We ran LDA on InCuSeS (#1) (P1-ordered, unlike-pair fraction 58%) (remark: doubtful: it includes the strain energy of another functional's geometry) and found that its total energy with respect to the Cc-ordered phase is 31.02 meV/atom. We ran HSEsol on AlGaSSe2 (Cm) (Cm order with 57% unlike pairs) (remark: doubtful: it includes the strain energy of another functional's geometry) and found that its total energy with respect to the Cc-ordered phase is -1.032 meV/atom.